| Compound | Space group | Theory | Volume [Å³ per atom] |
|---|---|---|---|
| Sc2CBr | R-3m | r²SCAN | 17.1 |
| HgReO4 | P-1 | r²SCAN+rVV10 | 16.6 |